First-principles data

crystal; space group; system; theory; result; experiment
tetragonal Ruddlesden-Popper Sr₃Hf₂O₇; -; -; DFT (PBE); "density 6.73 g/cm³; energy above competing phases 26 meV/atom; cohesive energy 6.50 eV/atom"; -
Pb3WO6; Pc; -; DFT (r2SCAN); "density 9.19 g/cm³; energy above competing phases 27 meV/atom; cohesive energy 5.07 eV/atom"; -
Mn₂TaVO₆; R3; -; DFT (r2SCAN); "density 6.60 g/cm³; cohesive energy 6.14 eV/atom"; -
NiB2S2; P-6m2; no spin; DFT (PBE); "density 3.99 g/cm³; cohesive energy 4.79 eV/atom; states at Fermi level 0.10 per eV per atom"; -
NaB₃O₅; C222₁; non-spin-polarized; r2SCAN+rVV10; "density 2.66 g/cm³; cohesive energy 6.37 eV/atom"; (Na2O)0.25(B2O3)0.75 (alloy, amorphous): density = 2.266 g/cm³ (annealed glass, batch composition, Archimedes in kerosene)
Cr₃C₂; Cmcm; -; DFT (PBE); "density 6.69 g/cm³; cohesive energy 5.70 eV/atom; states at Fermi level 0.71 per eV per atom"; Cr3C2 (Pnma): density = 6.68 g/cm³ (288 to 298 K), cohesive energy = 5.59 eV per atom (from measured formation heat and elemental cohesive energies)
Li2HfI6; R3; -; r2SCAN+rVV10; "density 5.24 g/cm³; cohesive energy 3.24 eV/atom"; -
RuTe2; Pa-3; -; DFT (r2SCAN); "density 8.87 g/cm³; cohesive energy 4.00 eV/atom"; density = 9.066 g/cm³ (pyrite)
YCo₄Ni; P6/mmm; -; DFT (r2SCAN); "density 7.76 g/cm³; energy above competing phases 42 meV/atom; cohesive energy 4.72 eV/atom; states at Fermi level 0.96 per eV per atom"; -
ScNi4B2; C2/c; -; DFT (r2SCAN); "density 6.62 g/cm³; energy above competing phases 271 meV/atom; cohesive energy 5.24 eV/atom; states at Fermi level 0.45 per eV per atom"; -
KTiMnH₇; C2/m; -; DFT (PBE); "density 2.71 g/cm³; cohesive energy 2.77 eV/atom"; -
NaCu₂InI₆; C2/m; -; r2SCAN+rVV10; "density 5.13 g/cm³; energy above competing phases 39 meV/atom; cohesive energy 2.64 eV/atom"; -
BaCoO₂; I4̄2d; -; DFT (r2SCAN); "density 6.20 g/cm³; energy above competing phases 92 meV/atom; cohesive energy 5.04 eV/atom"; -
antiperovskite Mn₃NiN; Pm3̄m; -; DFT (r2SCAN); "density 6.75 g/cm³; energy above competing phases 53 meV/atom; cohesive energy 4.19 eV/atom; states at Fermi level 0.56 per eV per atom"; -
YCoGa2; Cmcm; -; DFT (PBE); "density 6.83 g/cm³; energy above competing phases 10 meV/atom; cohesive energy 4.15 eV/atom; states at Fermi level 0.86 per eV per atom"; -
FeClF2; Cc; -; r2SCAN+U; "density 3.47 g/cm³; energy above competing phases 92 meV/atom"; -
In₂O(PO₄); P1̄; -; DFT (r2SCAN); "density 5.64 g/cm³; energy above competing phases -16 meV/atom; cohesive energy 4.90 eV/atom"; -
HfCuGa; P6₃/mmc; -; DFT (r2SCAN); "density 10.80 g/cm³; energy above competing phases 44 meV/atom; cohesive energy 4.79 eV/atom; states at Fermi level 0.62 per eV per atom"; -
ordered LiMg₀.₅Zn₀.₅Sb; P4̄m2; -; DFT (r2SCAN); "density 4.21 g/cm³; energy above competing phases 18 meV/atom; cohesive energy 2.46 eV/atom"; -
U₃Sb₂N₃; P4/nmm; -; DFT (r2SCAN); "density 10.53 g/cm³; energy above competing phases 60 meV/atom; cohesive energy 5.82 eV/atom; states at Fermi level 0.64 per eV per atom"; -
Ti₃Fe₂H₂; I4/mmm; -; DFT (r2SCAN); "density 5.92 g/cm³; energy above competing phases 39 meV/atom; cohesive energy 4.33 eV/atom; states at Fermi level 0.14 per eV per atom"; -
NiAs-type MnSb; P6₃/mmc; -; DFT (r2SCAN); "density 6.79 g/cm³; cohesive energy 3.12 eV/atom; states at Fermi level 0.407 per eV per atom"; density = 6.9 g/cm³
CoPO₄; Cc; -; r2SCAN+U; "density 2.75 g/cm³; energy above competing phases 60 meV/atom"; -
ZrNiAl; P6̄2m; -; DFT (r2SCAN); "density 6.18 g/cm³; energy above competing phases -60 meV/atom; cohesive energy 5.32 eV/atom; states at Fermi level 0.34 per eV per atom"; -
CsCd₂PCl₂; P4̄m2; -; DFT (r2SCAN); "density 4.19 g/cm³; energy above competing phases 46 meV/atom"; -
FeCoRuSi; F4̄3m; -; DFT (r2SCAN); "density 8.50 g/cm³; energy above competing phases 24 meV/atom; cohesive energy 5.50 eV/atom; states at Fermi level 0.22 per eV per atom"; -
Sr₂Bi₂Fe₄O₁₁; Amm2; -; DFT (r2SCAN); "density 6.64 g/cm³; energy above competing phases 12 meV/atom; cohesive energy 4.96 eV/atom"; -
LiHSe; R3̄; -; DFT (PBE); "density 2.07 g/cm³; energy above competing phases 12 meV/atom; cohesive energy 2.80 eV/atom"; -
ordered K₀.₆Na₀.₄MnO₂; P2₁/m; -; r2SCAN+U+rVV10; "density 4.11 g/cm³; energy above competing phases 9 meV/atom"; -
Re₂OsC; P3̄m1; -; DFT (r2SCAN); "density 19.61 g/cm³; energy above competing phases 33 meV/atom; cohesive energy 7.76 eV/atom; states at Fermi level 0.34 per eV per atom"; -
PaNSe; P4/nmm; -; DFT (r2SCAN); "density 10.11 g/cm³; cohesive energy 6.58 eV/atom"; -
V₆PdSi; Pm3̄; -; DFT (r2SCAN); "density 6.89 g/cm³; cohesive energy 4.90 eV/atom; states at Fermi level 1.22 per eV per atom"; -